Computed values

G0W0 from HSE06 (with r2SCAN's spin-orbit coupling added) run on Au₂S₃O₁₂ (space group Cc), start: HSE06 finished: minimum direct G0W0 band gap with spin-orbit coupling (HSE06 starting point) = 4.34 eV, excess of the smallest direct quasiparticle bandgap over the fundamental one in one-shot GW from HSE06, with spin–orbit interaction = 0.01 eV
G0W0 from HSE06 run on Sc₄O₇H₃F (space group Cm), start: HSE06 finished: minimum direct G0W0 band gap with spin-orbit coupling (HSE06 starting point) = 8.06 eV, excess of the smallest direct quasiparticle bandgap over the fundamental one in one-shot GW from HSE06, with spin–orbit interaction = 0.28 eV
G0W0 from HSE06 (with r2SCAN's spin-orbit coupling added) run on ScAuO₂ (space group R-3m), start: HSE06 finished: minimum direct G0W0 band gap with spin-orbit coupling (HSE06 starting point) = 3.33 eV, excess of the smallest direct quasiparticle bandgap over the fundamental one in one-shot GW from HSE06, with spin–orbit interaction = 0.00 eV